First-principles data

initially bare rutile TiO2(110), after adsorbing 2.6 HF per nm², reaction HF(g) → HF(surface, split or whole), 1.15 nm² cell by rev-vdW-DF2//r2SCAN+rVV10 (remark: not checked against measurements; a rebuilt layer, which a real surface needn't reach; sensitive to the slab's thickness) -> average ΔE of reaction over the coverage range from zero to the present coverage -1.43 eV, incremental reaction energy, averaged from 1.7 per nm² up to this coverage -1.33 eV
ZnInGaO4 (indium gallium zinc oxide) (space group R3m), vanadium atom occupying a gallium lattice site, ordered model, charge +2, no free-carrier scattering, 1e20 defects/cm³, 300 K, relaxation-time approximation by PBEsol (partly with r2SCAN force constants) + T-matrix and Boltzmann transport (remark: the same calculation in r2SCAN missed its lab check on dopants that give free carriers; the defect's scattering is probably a little low; the real, disordered material conducts heat much less well) -> frequency below which phonons contribute 50% of κ_L 1.6 THz, Λ_ph at 50% cumulative κ_ph 220 nm
CCHCCHC/Ru(0001) adsorption system by RPBE//rev-vdW-DF2 (remark: the same calculation in rev-vdW-DF2 missed its lab check) -> reaction energy of formation from gaseous CH4 and gaseous H2 6.76 eV
HfZrO4 (HZO) (space group Pc), copper atom occupying a hafnium lattice site (CuHf), net spin 4 μB at charge +1 and 3 μB at charge 0 by DD-r2SCAN (remark: one charge is never the lowest (negative U); the same atoms are lower as another defect; the spin is unsure; such values missed their lab check) -> FWHM at 0 K of the luminescence from electron capture by a centre of charge +1 0.47 eV
third transition state in the aqueous cleavage of the Ge-Si bond of Ge(SiH3)(OH)2-SiH3 (a cluster model of SiGe) by water, 3 further explicit waters, in pure water, associative path; at this point: 2 H transfers by B3LYP-D4/C-PCM -> Ge-Si bond distance (bond to the leaving group) 4.111 Å, modulus of the imaginary frequency ω_i 984 cm^-1
H-loss channel forming SiFI2⁻ in DEA to gaseous SiHFI2 by CCSD(T)//ωB97X-D3(BJ) (remark: not checked against measurements) -> 0 K thermochemical threshold energy 0.64 eV
amorphous SiO2 film surface with an areal OH density of 4.1/nm², reaction O-H* + Ru(EtCp)2 → O-Ru(EtCp)* + EtCpH (Ru(EtCp)2 = bis(ethylcyclopentadienyl)ruthenium) at a full inhibitor layer of CF3COOH (bound by CF3COOH + OH* → C2O2F3* + H2O; 3.4 per nm²), less one molecule per cell,, 1.45 nm² cell by ωB97M-V//r2SCAN+rVV10 (remark: not checked against measurements; one patch of a glass that a learned potential made; the separated products may be too high; the slab has a lower form) -> energy of the separated products relative to the separated reactants 2.15 eV
Ti(NMe2)4 adsorbed on bare Si(100), with buckled dimers (p(2×2)), coverage 0.85 per nm², intact by r2SCAN+rVV10 (remark: partly dissociated, with a bond stretched by over 18%) -> d_min(Ti_ads-Si_surf) 2.99 Å, d_min(N_ads-Si_surf) 1.85 Å, largest change in d(Ti–N) from the free to the adsorbed molecule 0.355 Å, largest change in d(C–N) from the free to the adsorbed molecule 0.037 Å, largest change in d(C–H) from the free to the adsorbed molecule -0.010 Å
bare Mo(110), reaction MoCp2H2 → MoH(C5H5)2* + H* (MoCp2H2 = bis(cyclopentadienyl)dihydridomolybdenum) at a full inhibitor layer of butanethiol (bound by BuSH → C4H9S* + ½ H2; 5.9 per nm²), less one molecule per cell,, 1.54 nm² cell by r2SCAN+rVV10 (remark: not checked against measurements; the inhibitors move aside, over an unknown barrier) -> ΔE, separated reactants → adsorbed products -0.22 eV
clean α-Al2O3(0001), O atom (bonded to 2 H, and to Al of the surface) of intact adsorbed H2O, coverage 0.73 per nm² by r2SCAN+rVV10 -> internuclear distance of the oxygen-hydrogen bond 0.97 Å, d(O–Al_surf) 1.93 Å, vertical position with respect to the top non-H surface atom prior to adsorption 2.1 Å
single adatom of Ru on the Cu(111) substrate capped with one pseudomorphic Ir layer by DFT (PBEsol) (remark: the same calculation in r2SCAN+rVV10 missed its lab check on metal adatoms; functionals disagree on its spin; the added element's arrangement is assumed) -> adsorption energy referenced to the isolated gas-phase atom (negative if bound) -5.919 eV
Si–O cleavage by HF at SiF2-O in the SiF2O(SiH2O)2 ring (strained-SiO2 cluster model, aqueous), 3 further explicit waters, etchant at 1 mol/L, associative path by ωB97M-V/C-PCM//B3LYP-D4 (remark: this method missed its lab check) -> activation free energy at 25 °C (largest rise from the reactants or any earlier minimum) 49.6 kJ/mol, log10 of the reaction rate per bond in 1/s from the Eyring equation at 25 °C with 1 M etchant 4.1
bare m-HfO2(-111) surface, C atom (bonded to 3 H and C) of intact adsorbed EtSH, coverage 0.76 per nm² by HSE06 ΔSCF on r2SCAN+rVV10 geometries (remark: not checked against measurements; at best metastable, as a reacted form is lower) -> C 1s binding energy shift relative to C bonded to 3 H and C in gas-phase ethanethiol -0.67 eV
bare CoSi2(111), ending in a Si-Co-Si trilayer, surface Co atom (bonded to 7 Si, and to 2 C of the adsorbate; 0.4 Å below the adsorbate-free surface's top heavy atom) beside intact adsorbed CpH, coverage 0.91 per nm² by r2SCAN ΔSCF on r2SCAN+rVV10 geometries (remark: its lab check passed, but had no case like this; its calibration, in a metal, may not carry over) -> binding energy E_b of the cobalt 2p3/2 level with respect to the Fermi energy after calibration to one experimental line 778.44 eV
excess Co atom in non-crystalline TiO2, charge +3, Fermi level at mid-gap, mean over cells' lowest sites by DD-PBE0 on r2SCAN geometries (remark: not checked against measurements; a learned potential made the glass) -> solution energy referenced to the isolated Co atom -5.55 eV
amorphous In-Ga-O with In:Ga = 1:1, In atom (neighbours O at 2.05, 2.11, 2.24 and 2.26 Å; nearest metal Ga at 2.93 Å; 1.87 Å from the defect) with the most spin in its sphere at an O vacancy (charge +1; the missing O was bonded to 3 In and 1 Ga; nearest metals In at 1.9 Å, In at 2.1 Å, Ga at 2.4 Å, In at 2.6 Å and In at 3.8 Å) by HSE06 on r2SCAN geometries (remark: not checked against measurements; a learned potential made the glass; this method's Ga and In couplings were 30 to 70% too small in two measured radicals; the isotropic part lacks core polarization; this form is never the stable one in HSE06) -> a_iso(¹¹⁵In) 3287 MHz, weakest principal hyperfine coupling to the indium-115 nucleus 3190 MHz, ¹¹⁵In hyperfine interaction along the principal axis of second-strongest coupling 3193 MHz, principal ¹¹⁵In hyperfine coupling constant of greatest magnitude 3479 MHz
perovskite-type CaTiO3, (001) film at +1% biaxial strain, space group P1, pseudocubic axes a ≤ b, single domain at 0 K and fixed strain by DFT (PBEsol) (remark: the same calculation in r2SCAN+rVV10 missed its lab check; functionals disagree on how polar it is; the cell is polar, so this may be a frozen ferroelectric's response; r2SCAN+rVV10 overestimates undoped CaTiO3's permittivity) -> static relative permittivity ε_r (lowest principal value) 121, principal static dielectric constant ε_2 (ε_1 ≤ ε_2 ≤ ε_3) 166, max. principal static k-value 273
AlN(10-10), with one OH on each top Al and one H on each top N, after replacing 1.1 OH per nm² by Cl, 0.93 nm² cell by r2SCAN+rVV10 (remark: the starting surface has a lower form) -> avg. Bader partial charge, added Cl on 1 Al -0.83 e, average Cl–Al bond length of added Cl bonded to 1 Al 2.157 Å
gas-phase dissociation AlH2(vinyl) → AlH2 + C2H3 by ωB97M-V//ωB97X-D3(BJ) (remark: not checked against measurements) -> bond cleavage energy at 0 K 3.97 eV
rutile-phase TiO2 with 1 substitutional Hf on the Ti sublattice per 8-formula-unit supercell, stress-free, space group C2/m, the ideal rutile cell's axes a ≤ b, single domain at 0 K and fixed strain by r2SCAN+rVV10 with PBEsol's Born charges and ε∞ (remark: this method missed its lab check; undoped rutile TiO2 comes out much too soft) -> static relative permittivity ε_r (lowest principal value) 158, principal static dielectric constant ε_2 (ε_1 ≤ ε_2 ≤ ε_3) 181, max. principal static k-value 259
formation of [VO2Cl(OH)]⁻ from [VO2Cl(H2O)3] in aqueous solution with release of 2 H2O and one H⁺ by r2SCAN-D4/SMD//B3LYP-D4 with 12 explicit outer waters (remark: the same calculation in ωB97M-V/SMD missed its lab check; the method's mean absolute error on like measurements is 2.6 log units) -> negative base-10 logarithm of the acid dissociation constant at 25 °C -4.5
the 180° domain wall on (010) in polar orthorhombic (Pca21) ZrO2, with the tetragonal pattern reversed and the polar layers shifted by half a cell, strained across the polar axis by 0% along a and -1.5% along b by DFT (PBEsol) (remark: not checked against measurements; the cell's two walls differ; a lower form on the path isn't counted) -> domain wall energy 303.3 mJ/m², rigid-wall hopping barrier for one step, O staying in its cation tetrahedron 327.4 mJ/m²
SiCl2F2* on TiSi2(131) (C54 phase, Si/Ti termination, cell with a < b < c) by optB88-vdW//rev-vdW-DF2 (remark: the same calculation in rev-vdW-DF2 missed its lab check on binding energies) -> harmonic Gibbs free energy of adsorption at 10 Pa and 200 °C 0.46 eV, harmonic Gibbs free energy of adsorption at 10 Pa and 300 °C 0.71 eV, harmonic Gibbs free energy of adsorption at 10 Pa and 400 °C 0.95 eV
fragmentation of adsorbed SiHN(CH3)2 into N(CH3)2 and SiH adspecies on Si-terminated NiSi2(111) by r2SCAN+rVV10//rev-vdW-DF2 (remark: not checked against measurements) -> surface reaction energy ΔE, each adsorbate in its own cell 0.10 eV